B substituting for C (site 7 of 7) in Si8C7Ge (Pm) (7.14% B) was studied in LAK, where its density of states within about 0.4 eV of the Fermi level equals 0.023 states/eV per atom.
Se substituting for S (next to 1 Nb and 2 Ta) in a sheet of Ta3NbS8 (1 in 24) was studied in DFT-PBE (remark: doubtful), where its density of states within about 0.4 eV of the Fermi level equals 0.599 states/eV per atom.
Within DFT-PBEsol, RuCoAl4 (R-3m, No. 166) is found to have a density of states within about 0.4 eV of the Fermi level of 0.507 states/eV per atom.
Within rev-vdW-DF2, a zirconium dopant on a titanium site in ordered Hf0.75Ti0.25N (Pm-3m, No. 221) (1 in 4) is found to have a density of states within about 0.4 eV of the Fermi level of 0.339 states/eV per atom.
ZrHfCN (P4/mmm, No. 123) was studied in DFT-PBE, where its density of states within about 0.4 eV of the Fermi level equals 0.219 states/eV per atom.
Within DFT-PBE, HgGeN2 (P3m1) is found to have a density of states within about 0.4 eV of the Fermi level of 0.188 states/eV per atom.
Within PBE+D3(BJ), a gallium dopant on a titanium site in HfTiSe2Te2 (P3m1, No. 156) (1 in 4) is found to have a density of states within about 0.4 eV of the Fermi level of 0.322 states/eV per atom.
Within DFT-PBE, Ta2NbWAl12 (Pmmm, No. 47) is found to have a density of states within about 0.4 eV of the Fermi level of 0.239 states/eV per atom.
Within r²SCAN+SOC, LaPt5 (P6/mmm, No. 191) is found to have a density of states within about 0.4 eV of the Fermi level of 0.618 states/eV per atom.
Within LAK, NbWMo2Se8 (Pmm2, No. 25) is found to have a density of states within about 0.4 eV of the Fermi level of 0.241 states/eV per atom.
An indium dopant on a gold site (next to 6 Ga and 3 Mg) in MgAuGa (P-62m, No. 189) (16.7% In) was studied in WC, where its density of states within about 0.4 eV of the Fermi level equals 0.341 states/eV per atom.
VMo3N4 (P-3m1, No. 164) was studied in vdW-DF-cx, where its density of states within about 0.4 eV of the Fermi level equals 0.446 states/eV per atom.